We ran r2SCAN+rVV10//rev-vdW-DF2 on Al(CH3)3(ads) → Al(CH3)2(ads) + CH3(ads) on F-covered Mo(110), initial F coverage 10.7 atoms nm⁻² (periodic surface cell of 1.12 square nanometres) (remark: the same calculation in rev-vdW-DF2 missed its lab check on clean surfaces' barriers; the layer has a lower arrangement that the search missed; the saddle has no imaginary mode on a rigid slab; the layer rearranges into a higher form than its reference, and a lower one may exist) and found that its transition-state level on the energy profile, with the gas-phase reactant as zero is -1.48 eV.
When the reaction AlCpI2* → AlI2* + (Cp)* on Al/Co-terminated CoAl(110) is calculated with r2SCAN+rVV10//rev-vdW-DF2 (remark: the same calculation in rev-vdW-DF2 missed its lab check; the energy of spin polarization is rev-vdW-DF2's; the barrier may be far too high, as the path may not begin at the reactant's lowest pose; only an estimate, as no saddle converged; the slab's lower magnetic state isn't used), the transition-state level on the energy profile, with the gas-phase reactant as zero is -3.83 eV.
We ran optB88-vdW//rev-vdW-DF2 on the reaction RhCp(CO)2* → RhCp(CO)* + CO* on Rh(211) (remark: the same calculation in rev-vdW-DF2 missed its lab check; a lower path, on which other bonds change too, may exist; the barrier may be far too high, as the path may not begin at the reactant's lowest pose; it probably has a faster way to split) and found that its transition-state level on the energy profile, with the gas-phase reactant as zero is -3.92 eV.
We ran RPBE//rev-vdW-DF2 on the reaction BHI2* → BI2* + H* on Cu(111) (remark: only an estimate, as no saddle converged) and found that its transition-state level on the energy profile, with the gas-phase reactant as zero is 0.52 eV.
We ran RPBE//rev-vdW-DF2 on the reaction Ir(CH2CHCHCH2)(Cp)* → Ir(CH2CHCCH2)(Cp)* + H* on Ir(111) and found that its transition-state level on the energy profile, with the gas-phase reactant as zero is 0.76 eV.
We ran RPBE//rev-vdW-DF2 on the reaction Ru(cymene)(chd)* → Ru(cyclo[CH2CHCHCHCHCH])(cymene)* + H* on Ru(0001) precovered with 10.1 H per nm² (1.59 nm² cell, chd: 1,3-cyclohexadiene, cymene: p-cymene) (remark: the search may have missed a lower arrangement of the layer; any barrier to entering the layer is left out) and found that its transition-state level on the energy profile, with the gas-phase reactant as zero is 1.51 eV.
When the cleavage of adsorbed SiH2Br2 into adsorbed SiHBr2 and one H adatom on the Si-terminated (021) face of TiSi2 in the C49 structure (lattice constants ordered a < c < b) is calculated with RPBE//rev-vdW-DF2 (remark: DFT didn't follow the whole path), the transition-state level on the energy profile, with the gas-phase reactant as zero is 0.56 eV.
We ran rev-vdW-DF2 on H2O* → OH* + H* on O-precovered, Si-terminated tetragonal MoSi2(112) (12.1 O/nm²) (periodic surface cell of 1.24 square nanometres) (remark: this method missed its lab check on clean surfaces' barriers; the layer has a lower arrangement that the search missed; the surface itself rearranges; may include a further rebuilding of the surface; any barrier to entering the layer is left out) and found that its transition-state level on the energy profile, with the gas-phase reactant as zero is -0.56 eV.
When cleavage of iodine from surface-bound SiI3CH3, with SiI2CH3 and I both staying adsorbed, on TaSi2(10-12) terminated by silicon is calculated with RPBE//rev-vdW-DF2, the transition-state level on the energy profile, with the gas-phase reactant as zero is 0.76 eV.
When the reaction AlH3(N(CH3)3)* → AlH2(N(CH3)3)* + H* on Al-terminated θ-CuAl2(001) precovered with 8.2 Cl per nm² (1.46 nm² cell) is calculated with RPBE//rev-vdW-DF2 (remark: the saddle has no imaginary mode on a rigid slab; the surface itself rearranges; the layer rearranges into a higher form than its reference, and a lower one may exist; any barrier to entering the layer is left out), the transition-state level on the energy profile, with the gas-phase reactant as zero is -0.14 eV.
When the reaction RhCl3* → RhCl2* + Cl* on Si-terminated MnP-type RhSi(011) (axes b < a < c) precovered with 3.8 N(CH3)2 per nm² (1.58 nm² cell) is calculated with r2SCAN+rVV10//rev-vdW-DF2 (remark: the same calculation in rev-vdW-DF2 missed its lab check on clean surfaces' barriers; the layer rearranges into a higher form than its reference, and a lower one may exist), the transition-state level on the energy profile, with the gas-phase reactant as zero is -4.36 eV and the ΔΔE_TS (covered − clean, each vs. gas phase) is 0.14 eV.
When the elementary step SiCl2* → SiCl* + Cl* on CoSi(100) (Co/Si termination, O precoverage 10.2 nm⁻²) (periodic surface cell of 1.17 square nanometres) is calculated with optB88-vdW//rev-vdW-DF2 (remark: the same calculation in rev-vdW-DF2 missed its lab check on clean surfaces' barriers; the layer has a lower arrangement that the search missed; the saddle has no imaginary mode on a rigid slab; the surface itself rearranges; the layer rearranges into a lower form than its reference; may include a further rebuilding of the surface), the transition-state level on the energy profile, with the gas-phase reactant as zero is -2.29 eV and the ΔΔE_TS (covered − clean, each vs. gas phase) is -0.21 eV.
When the reaction Ti(N(CH3)2)3(Cp)* → Ti(N(CH3)2)3* + (Cp)* on Si-terminated TiSi(210) (axes b < c < a) is calculated with RPBE//rev-vdW-DF2, the transition-state level on the energy profile, with the gas-phase reactant as zero is 1.71 eV.
When the dissociation of SiH3OC(CH3)(CHC(CH3)(O))* into acac* and SiH3* on Ru/Si-terminated RuSi(110) (CsCl structure) (acac: acetylacetonate) is calculated with RPBE//rev-vdW-DF2 (remark: it probably has a faster way to split), the transition-state level on the energy profile, with the gas-phase reactant as zero is 0.72 eV.
We ran r2SCAN+rVV10//rev-vdW-DF2 on Al–ligand bond scission on Al-terminated Al3Ti(110) (Al(CH3CH(CH3)O)(C2H5)2* → Al(C2H5)2* + CH3CH(CH3)O*) (remark: the same calculation in rev-vdW-DF2 missed its lab check; only an estimate, as no saddle converged; a reactant or product has no intact minimum) and found that its transition-state level on the energy profile, with the gas-phase reactant as zero is -1.47 eV.
We ran r2SCAN+rVV10//rev-vdW-DF2 on AlFI2* dissociation to AlI2* + F* on the NiAl(110) surface exposing both Al and Ni (remark: the same calculation in rev-vdW-DF2 missed its lab check) and found that its transition-state level on the energy profile, with the gas-phase reactant as zero is -1.45 eV.